DFT results

A Cu atom occupying a Ti lattice site in antiferrodistortive SrTiO₃ (charge -2, spin 1/2, about C1 symmetry, nucleus: Cu with 6 O at 1.98 to 2.11 Å, part of the defect and with the most spin) was studied in HSE06 (remark: not checked against measurements; some of the distortion may be the host's own), where its quadrupole coupling eQVzz/h of ⁶³Cu equals -144 MHz and its field-gradient asymmetry η equals 0.45. Within ωB97M-V//r2SCAN+rVV10, the etch step (*O)2SiF(OH) + HCl(g) → (*O)2SiClF + H2O(g) (HCl replacing OH) on amorphous SiO₂ with an OH coverage of 4.1 nm⁻² (initial Si site coordination: 1 F at 1.59 Å + 3 O at 1.59/1.61/1.63 Å, A_cell = 1.45 nm²) (remark: not checked against measurements; one patch of a glass that a learned potential made; one site of one small amorphous model; the reference surface relaxed to a lower form; the surface is metastable, as it has a lower form) is found to have an adsorption energy before reaction (negative if bound) of -0.31 eV, a reaction energy (from the separated reactants to the separated products) of 0.29 eV, a reaction energy (from the separated reactants to the adsorbed products, before desorption) of -0.23 eV and a desorption energy of the gaseous product of 0.52 eV. Within scalar-relativistic r2SCAN, an isolated pair of neutral N and Se atoms (lowest electronic state found, spin-unrestricted) is found to have an expectation value of S² (1.5 Å apart) of 0.76. perovskite-type BaTiO₃ in which yttrium replaces 1 of the titanium atoms and fluorine replaces 1 of the oxygen atoms in 8 formula units (lowest-energy config. found, stress = 0, SG P1, pseudocubic a ≤ b ≤ c, single domain, 0 K, const. strain) was studied in LDA (remark: the same calculation in r2SCAN+rVV10 missed its lab check; the cell is polar, so this may be a frozen ferroelectric's response), where its lowest principal static permittivity equals 33.6, its middle principal static permittivity equals 38.7 and its highest principal static permittivity equals 49.3. A Hf atom (bonded to 6 O at 2.02 to 2.19 Å; 6.1 Å into the amorphous HfO2 from the interface) in a stack of Ga-terminated GaAs(001) capped with HfO₂ was studied in PBEsol ΔSCF on HSE06 geometries (remark: atoms' shifts narrowly missed their lab check; one small model of the interface; the frozen core made Hf's shifts 21% too large in test molecules), where its core-level Hf 4f binding-energy shift (relative to the mean line inside the amorphous HfO2) equals -0.05 eV, its initial-state part of the Hf 4f shift (relative to the mean line inside the amorphous HfO2) equals -0.04 eV and its final-state (screening) part of the Hf 4f shift (relative to the mean line inside the amorphous HfO2) equals -0.01 eV. the reaction MoH(Cp)* → Mo(Cp)* + H* on Mo/N-terminated β-Mo2N(001) was studied in harmonic transition-state theory on optB88-vdW//rev-vdW-DF2 (remark: the same calculation in rev-vdW-DF2 missed its lab check on barriers), where its log10 of the forward rate constant in s⁻¹ (200 °C) equals 8.3, its log10 of the forward rate constant in s⁻¹ (300 °C) equals 9.3, its log10 of the forward rate constant in s⁻¹ (400 °C) equals 10.0 and its log10 of the backward rate constant in s⁻¹ (300 °C, per site at unit coverages) equals 10.9. Within r2SCAN on HSE06 geometries, a Zn atom occupying a Si lattice site in Si₂N₂O (#36) (charge +1, spin 3/2, about C1 symmetry, nucleus: N with 2 Si at 1.74 to 1.75 Å and 1 Zn at 1.92 Å, 3.02 Å from the atom with the most spin) (remark: not fully relaxed; in a test radical the isotropic part was over 25% off the all-electron value) is found to have an isotropic ¹⁴N hyperfine coupling a of 15.1 MHz and an axial ¹⁴N hyperfine coupling b (A∥ = a + 2b) of 11.4 MHz. H on O's site in Cu2O (Pn-3m) was studied in DD-RSH-CAM (remark: this charge state isn't settled), where its distance from the H atom to its nearest neighbour, Cu (charge +1) equals 1.67 Å, its displacement of the H atom from the lattice site (charge +1) equals 0.00 Å, its distance from the H atom to its nearest neighbour, Cu (charge 0) equals 1.72 Å, its displacement of the H atom from the lattice site (charge 0) equals 1.26 Å, its distance from the H atom to its nearest neighbour, Cu (charge -1) equals 1.80 Å and its displacement of the H atom from the lattice site (charge -1) equals 1.52 Å. Within RPBE + dilute-defect thermodynamics, the Al vacancy in Al₃Zr (#139) (D023, mult. 4, site sym. -4m2) (remark: the same calculation in r2SCAN missed its lab check on diffusion in compounds) is found to have an effective (Arrhenius) formation energy at 300 °C (stoichiometric crystal) of 1.87 eV, an effective (Arrhenius) formation energy at 300 °C (0.2 at.% excess Al) of 2.33 eV and an effective (Arrhenius) formation energy at 300 °C (0.2 at.% excess Zr) of 1.51 eV. NH₂N on Rh(211) was studied in optB88-vdW//rev-vdW-DF2 (remark: the same calculation in rev-vdW-DF2 missed its lab check), where its formation energy (against NH3(g) and H2(g)) equals 0.85 eV. Within r2SCAN, a Ga atom (neighbours O at 1.82, 1.84 and 1.88 Å; nearest metal In at 3.09 Å; 1.93 Å from the defect) with the most spin in its sphere at an O vacancy (charge +1; the missing O was bonded to 2 In and 2 Ga; nearest metals Ga at 1.9 Å, In at 2.1 Å, Ga at 2.5 Å, In at 2.6 Å and Ga at 3.4 Å) in amorphous InGaZnO4 of low density (5.53 g/cm³) (remark: a learned potential made the glass; this form is never the stable one in HSE06) is found to have a net s spin on the atom (in its PAW sphere) of 0.077 electrons, a net p spin on the atom (in its PAW sphere) of 0.094 electrons and a net d spin on the atom (in its PAW sphere) of 0.008 electrons. A C atom (in C4H10Al; bonded to 2 H, C and Al; one of 2 alike) of reacted AlEt3 (split into C4H10AlCl (with Cl from the slab, with no bond to the surface) and C2H5 (on Si)) on chlorine-passivated Si(100)-2×1 surface with a single Cl on every dimer atom (surface coverage 0.85 nm⁻²) was studied in HSE06 ΔSCF on r2SCAN+rVV10 geometries (remark: not checked against measurements; other products may be lower), where its core-level C 1s binding-energy shift (relative to C bonded to 2 H, C and Al in gaseous AlEt3) equals -0.97 eV. Within r2SCAN+rVV10, the etch reaction MgCl2(s) + HBr(g) → MgClBr(g) + HCl(g) of bulk MgCl2 (R-3m) is found to have an overall reaction energy per atom removed of 2.62 eV. Within r2SCAN-D4//ωB97X-D3(BJ), dissociative electron attachment to gas-phase CH₂FCF₂ yielding C₂HF₃⁻ + H (parent molecule: 1,1,2-trifluoroethyl radical) (remark: not checked against measurements) is found to have a thermochemical threshold energy at 0 K of 2.43 eV. An O vacancy (4.3 Å into the amorphous HfO2 from the electrode's outer plane; nearest its centre are Hf at 2.0 Å, Hf at 2.1 Å and Hf at 2.2 Å) in a stack of TiN(001)/a-HfO₂/TiN(001) MIM structure was studied in PBEsol on r2SCAN geometries (remark: atoms' shifts narrowly missed their lab check; one small model of the interface; the stack has a lower, rebuilt form), where its initial-state Hf 4f binding-energy shift caused by the defect (one atom 2.0 Å from the defect's centre) equals -0.02 eV, its initial-state Hf 4f binding-energy shift caused by the defect (one atom 2.1 Å from the defect's centre) equals -0.11 eV, its initial-state Hf 4f binding-energy shift caused by the defect (one atom 2.2 Å from the defect's centre) equals -0.21 eV, its initial-state O 1s binding-energy shift caused by the defect (one atom 2.5 Å from the defect's centre) equals 0.09 eV, its initial-state O 1s binding-energy shift caused by the defect (one atom 2.6 Å from the defect's centre, the 3rd highest in value of 3 sorts there) equals 0.05 eV and its initial-state O 1s binding-energy shift caused by the defect (one atom 2.6 Å from the defect's centre, the 2nd highest in value of 3 sorts there) equals 0.13 eV. hydroxylated m-HfO₂(1̄11) [2.3 terminal + 2.3 bridging OH nm⁻², 3.1 OH nm⁻² → Cl] (simulation cell with a 1.31 nm² cross-section parallel to the surface) was studied in HSE06//r2SCAN+rVV10, where its shift of the vacuum level from the unmodified surface (against the potential deep in the slab) equals 0.56 eV. the reaction SiH3OCH(CH2N(CH3)2)(CH3)* → dmap* + SiH3* on Ni(111) (dmap: 1-dimethylamino-2-propoxide) was studied in harmonic transition-state theory on RPBE//rev-vdW-DF2 (remark: the path may rise further; it probably has a faster way to split; only an estimate, as no saddle converged; further bonds break past the saddle), where its log10 of the backward rate constant in s⁻¹ (300 °C, per site at unit coverages) equals 8.7 and its log10 of the reaction probability per collision from the gas (300 °C) equals -8.1. the reaction MoH2Cp2* + O* → MoH2(cyclo[CCHCHCHCH])(Cp)* + OH* on Mo(110) precovered with 11.4 O per nm² (1.75 nm² of surface per periodic cell) was studied in optB88-vdW//rev-vdW-DF2 (remark: the same calculation in rev-vdW-DF2 missed its lab check on clean surfaces' barriers; the layer has a lower arrangement that the search missed; the layer rearranges into a higher form than its reference, and a lower one may exist; it binds differently on the clean surface; the clean surface's cell may differ in width), where its energy of the transition state less that on the clean surface, both relative to the gas equals 3.25 eV. Within RPBE on rescaled r2SCAN geometries, the bound H–vacancy pair, with the vacancy on the Ta site, in Ta₂C (#164) (remark: not checked against measurements) is found to have a log10 of the vacancies per host atom needed to trap half of the H (100 °C) of -11.1, a log10 of the vacancies per host atom needed to trap half of the H (400 °C) of -6.1 and a log10 of the vacancies per host atom needed to trap half of the H (800 °C) of -3.8. gaseous IrO(OH)⁺ (cation of: hydroxooxoiridium) was studied in ωB97M-V//ωB97X-D3(BJ), where its ground-state spin multiplicity equals 2. Within r2SCAN-D4/SMD//B3LYP-D4 with no outer waters and a literature proton hydration energy, the acid dissociation [Pd(C₃H₄N₂)(H₂O)₃]²⁺ ⇌ [Pd(C₃H₄N₂)(OH)(H₂O)₂]⁺ + H⁺ in water (ligand, in any protonation state: pyrazole) (remark: the same calculation in ωB97M-V/SMD missed its lab check; the method's mean absolute error on like measurements is 4.0 log units) is found to have a pKa at 25 °C of -2.2. Within ωB97X-D3(BJ), gaseous GeH(OH)3⁺ (doublet, cation of: trihydroxygermane) is found to have a Ge-H distance (center to ligand) of 1.509 Å, a shortest Ge-O distance (center to ligand) of 1.709 Å, a longest Ge-O distance (center to ligand) of 1.822 Å, a smallest H-Ge-O angle of 113 degrees, a largest H-Ge-O angle of 126 degrees and a smallest O-Ge-O angle of 75 degrees. The extrinsic stacking fault (ESF) on (111) in GaAs (#216) was studied in PBEsol on r2SCAN geometries, where its step in an electron's potential energy across the fault (going towards the cation face) equals -0.003 eV. interstitial hydrogen in amorphous indium gallium zinc oxide (In:Ga:Zn = 4:1:1) (174-atom model no. 1) was studied in r2SCAN + transition-state theory (remark: a learned potential made the glass; the activation energy is too high, to judge by measurements), where its log10 of the defect's diffusivity in cm²/s (charge +1, at 100 °C) equals -20.8, its log10 of the defect's diffusivity in cm²/s (charge +1, at 200 °C) equals -16.7, its log10 of the defect's diffusivity in cm²/s (charge +1, at 300 °C) equals -14.0 and its log10 of the defect's diffusivity in cm²/s (charge +1, at 400 °C) equals -12.2. Within RPBE, Si at the W Σ3 (111) symmetric tilt GB with [11̄0] tilt axis (bcc) (solute coverage of one atom per 0.70 nm²) (remark: the same calculation in r2SCAN missed its lab check) is found to have a segregation energy from a substitutional site in bulk W (negative if bound) (most stable site) of -1.44 eV. Within r2SCAN-D4//ωB97X-D3(BJ), the gas-phase dissociation Ru(EtCp)Me → RuMe + EtCp (remark: not checked against measurements) is found to have a bond dissociation energy at 0 K of 3.80 eV. missing O atom near the interface of an Al₂O₃ film on Al₀.₂₅Ga₀.₇₅N(0001) (1.1 Å into the amorphous Al2O3 from interface 1, the Ga face, (0001), of Al0.25Ga0.75N against Al2O3, total charge +1, reaction: H in the O vacancy → the vacancy + H on a nearby anion) was studied in HSE06 (remark: one path at one site in one model; not checked against measurements), where its forward barrier equals 2.29 eV. Al₂Ti (#65) (0.2 atomic percent excess titanium, in the setting with a shorter than b) was studied in PBEsol + transition-state theory with r2SCAN vibrations (remark: the same calculation in r2SCAN missed its lab check on diffusion in compounds; a lower path may exist), where its Arrhenius activation energy at 300 °C of the net-transport (not tracer) diffusivity of Al (along a) equals 2.43 eV, its log10 of the net-transport (not tracer) diffusivity of Al in cm²/s at 100 °C (along a) equals -35.2, its log10 of the net-transport (not tracer) diffusivity of Al in cm²/s at 300 °C (along a) equals -23.8 and its log10 of the net-transport (not tracer) diffusivity of Al in cm²/s at 400 °C (along a) equals -20.6. Within optB88-vdW on rev-vdW-DF2 geometries, an ordered monolayer of the amine C6H7N (R-NH2 → RNH2*, R = phenyl) on pristine TiN(100) (molecular coverage 3.2 nm⁻², 2 per periodic cell) (remark: this kind of calculation missed its lab check; such changes were mostly too negative; noisy by about 0.05 eV) is found to have a change in work function on coating of -0.82 eV. Within LAK on r2SCAN geometries, an O atom (bonded to 3 In and 1 Zn; 3.65 Å from the defect) at an O vacancy (charge +2; the missing O was bonded to 1 In and 2 Zn; nearest metals Zn at 2.2 Å, In at 2.6 Å, Zn at 2.9 Å, Zn at 3.2 Å and In at 3.2 Å) in amorphous In-Ga-Zn-O (In:Ga:Zn = 3:1:2) (remark: such values missed their lab check; a learned potential made the glass) is found to have a quadrupole coupling C_Q of ¹⁷O of 2.41 MHz. Within r2SCAN+rVV10, Mg_Ti at the 90° head-to-tail (101) DW in tetragonal PbTiO₃ (q = -2, defect site (0.5, 0.5, 0.5) in the nonpolar parent cell, 89 Å² of wall per defect) (remark: not checked against measurements; a lower bound) is found to have a barrier for the same area of wall without the defect of 0.043 eV. Within r2SCAN+rVV10, NO adsorbed on hydroxylated wurtzite ZnO(10-10), with 3.0 terminal OH, 3.0 bridging OH and 3.0 H2O per nm² (coverage 0.75 per nm², intact) is found to have a deformation energy of the surface of 0.01 eV, a deformation energy of the adsorbate of 0.00 eV, an interaction energy of the deformed adsorbate and surface of -0.26 eV, a nonlocal dispersion term of the adsorption energy of -0.13 eV, a zero-point energy change on adsorption of 0.03 eV and a highest harmonic wavenumber of the adsorbate of 1930 cm-1.